{"compound": "PbCrF6", "space_group": "R-3m", "method": "MACE-MPA-0 (machine-learned potential)", "frequency of the lowest Γ-point optical mode (negative values denote imaginary frequencies) [cm^-1]": -76.92}